Calculated properties

According to ωB97M-V//ωB97X-D3(BJ), the breakup of the free negative ion POBr⁻ into PO⁻ and Br fragments (remark: not checked against measurements) has a dissociation energy at 0 K of 3.48 eV.
According to ωB97M-V//ωB97X-D3(BJ), the gas-phase dissociation Cu(acac)(OH2)⁺ → Cu(OH2) + acac⁺ (rearranged) (acac: acetylacetonato) (remark: not checked against measurements; the double hybrid and the other functionals disagree; a structure keeps a stray imaginary mode) has a dissociation energy at 0 K of 5.43 eV.
At the ωB97M-V//ωB97X-D3(BJ) level, the gas-phase fragmentation of precursor ion AlCl2(OH2)⁺ to product ion AlCl2⁺ and neutral H2O (remark: not checked against measurements) shows a dissociation energy at 0 K of 2.35 eV.
At the ωB97M-V//ωB97X-D3(BJ) level, gas-phase bond cleavage of the SeI cation yielding Se + I⁺ (remark: not checked against measurements) shows a dissociation energy at 0 K of 3.35 eV.
At the ωB97M-V//ωB97X-D3(BJ) level, the gas-phase dissociation SnF(OH)2⁺ → Sn(OH)2 + F⁺ (remark: not checked against measurements) shows a dissociation energy at 0 K of 11.61 eV.
According to ωB97M-V//ωB97X-D3(BJ), the gas-phase dissociation ReO3Me⁻ → ReO3 + CH3⁻ (remark: not checked against measurements) has a dissociation energy at 0 K of 4.86 eV.
According to ωB97M-V//ωB97X-D3(BJ), the gas-phase dissociation LaCl3(OMe2)⁻ → LaCl2(OMe2) + Cl⁻ (remark: not checked against measurements) has a dissociation energy at 0 K of 2.60 eV.
According to ωB97M-V//ωB97X-D3(BJ), the gas-phase dissociation CHCl⁺ → CH + Cl⁺ (remark: not checked against measurements) has a dissociation energy at 0 K of 7.94 eV.
At the ωB97M-V//ωB97X-D3(BJ) level, gas-phase cleavage of RhF$_2$(NH$_2$)⁺ into RhF$_2$ and NH$_2$ with charge retention on NH$_2$ (remark: not checked against measurements; a ground state's spin is unsure) shows a dissociation energy at 0 K of 3.09 eV.
According to ωB97M-V//ωB97X-D3(BJ), the breakup of the free negative ion AsF$_2$Cl⁻ into AsF$_2$⁻ and Cl fragments (remark: not checked against measurements) has a dissociation energy at 0 K of 3.57 eV.
At the ωB97M-V//ωB97X-D3(BJ) level, the gas-phase dissociation SiF2(NHMe)⁺ → SiF(NHMe) + F⁺ (remark: not checked against measurements) shows a dissociation energy at 0 K of 14.57 eV.
At the ωB97M-V//ωB97X-D3(BJ) level, the gas-phase dissociation HI⁻ (in loosely held pieces) → I + H⁻ (remark: not checked against measurements) shows a dissociation energy at 0 K of 2.32 eV.
According to ωB97M-V//ωB97X-D3(BJ), the gas-phase dissociation ZnH(iPr)⁺ → Zn(iPr)⁺ + H (remark: not checked against measurements) has a dissociation energy at 0 K of 1.73 eV.
According to ωB97M-V//ωB97X-D3(BJ), the gas-phase dissociation BH3(thf)⁺ → BH2(thf)⁺ + H (thf: tetrahydrofuran) (remark: not checked against measurements) has a dissociation energy at 0 K of 0.38 eV.
At the ωB97M-V//ωB97X-D3(BJ) level, the gas-phase dissociation Bi(OMe)2⁺ → Bi(OMe) + OCH3⁺ (rearranged) (remark: not checked against measurements) shows a dissociation energy at 0 K of 2.16 eV.
At the ωB97M-V//ωB97X-D3(BJ) level, OsBr$_2$⁻(g) → OsBr(g) + Br⁻(g) (remark: not checked against measurements; includes a large, rough spin-orbit shift) shows a dissociation energy at 0 K of 3.12 eV.
According to ωB97M-V//ωB97X-D3(BJ), the gas-phase H-loss channel [GeHF$_3$]⁺ → [GeF$_3$]⁺ + H (remark: not checked against measurements) has a dissociation energy at 0 K of 0.45 eV.
At the ωB97M-V//ωB97X-D3(BJ) level, the breakup of the free negative ion GaCl$_2$I⁻ into GaClI⁻ and Cl fragments (remark: not checked against measurements) shows a dissociation energy at 0 K of 2.87 eV.
According to ωB97M-V//ωB97X-D3(BJ), the gas-phase dissociation CHFBrI⁻ (in loosely held pieces) → CHFBr⁻ + I (remark: not checked against measurements) has a dissociation energy at 0 K of 1.96 eV.
According to ωB97M-V//ωB97X-D3(BJ), the gas-phase dissociation B2Br4⁺ → BBr2⁺ + BBr2 (parent molecule: diboron tetrabromide) (remark: not checked against measurements) has a dissociation energy at 0 K of 1.90 eV.
According to ωB97M-V//ωB97X-D3(BJ), the gas-phase dissociation IrHF2⁺ → IrHF⁺ + F (remark: not checked against measurements) has a dissociation energy at 0 K of 3.65 eV.
According to ωB97M-V//ωB97X-D3(BJ), the gas-phase dissociation MoO2Cl2(NMe3)⁻ → MoO2Cl(NMe3) + Cl⁻ (remark: not checked against measurements) has a dissociation energy at 0 K of 1.99 eV.
According to ωB97M-V//ωB97X-D3(BJ), the gas-phase Cl-loss channel [SiCl$_2$(NH$_2$)$_2$]⁺ → [SiCl(NH$_2$)$_2$]⁺ + Cl (remark: not checked against measurements) has a dissociation energy at 0 K of 1.63 eV.
At the ωB97M-V//ωB97X-D3(BJ) level, the gas-phase dissociation nBu⁻ → nPr + CH2⁻ (parent molecule: butyl radical) (remark: not checked against measurements; the ion is at best metastable) shows a dissociation energy at 0 K of 3.52 eV.
According to ωB97M-V//ωB97X-D3(BJ), the gas-phase F-loss channel [HfF$_2$Cl]⁺ → [HfFCl]⁺ + F (remark: not checked against measurements) has a dissociation energy at 0 K of 6.41 eV.
At the ωB97M-V//ωB97X-D3(BJ) level, the gas-phase dissociation GaCl3(NMe3)⁻ → GaCl2(NMe3)⁻ + Cl (remark: not checked against measurements) shows a dissociation energy at 0 K of 2.76 eV.
According to ωB97M-V//ωB97X-D3(BJ), the gas-phase dissociation MoO(Me-amd)⁻ → Mo(Me-amd) + O⁻ (Me-amd: N,N'-dimethylacetamidinato) (remark: not checked against measurements; a ground state's spin is unsure) has a dissociation energy at 0 K of 5.93 eV.
According to ωB97M-V//ωB97X-D3(BJ), cleavage of free Fe(C$_2$H$_4$)(CO)$_3$⁺ into Fe(C$_2$H$_4$)(CO)$_2$ and CO with the charge remaining on Fe(C$_2$H$_4$)(CO)$_2$ (remark: not checked against measurements; far from the other functionals; a ground state's spin is unsure) has a dissociation energy at 0 K of 0.92 eV.
According to ωB97M-V//ωB97X-D3(BJ), the gas-phase dissociation SeHMe⁺ → SeMe⁺ + H (remark: not checked against measurements) has a dissociation energy at 0 K of 3.08 eV.
According to ωB97M-V//ωB97X-D3(BJ), the gas-phase dissociation AlMe2Br⁺ → AlMeBr⁺ + CH3 (remark: not checked against measurements) has a dissociation energy at 0 K of 0.90 eV.
At the ωB97M-V//ωB97X-D3(BJ) level, the gas-phase dissociation PhCF3⁺ → C7H4F3 (SMILES FC(F)(F)c1[c]cccc1) + H⁺ (parent molecule: trifluoromethylbenzene) (remark: not checked against measurements) shows a dissociation energy at 0 K of 8.82 eV.
At the ωB97M-V//ωB97X-D3(BJ) level, the gas-phase release of a singly charged hydrogen cation from H$_2$SO$_4$⁺ to form HOSO$_3$ (parent molecule: sulfuric acid) (remark: not checked against measurements) shows a dissociation energy at 0 K of 6.75 eV.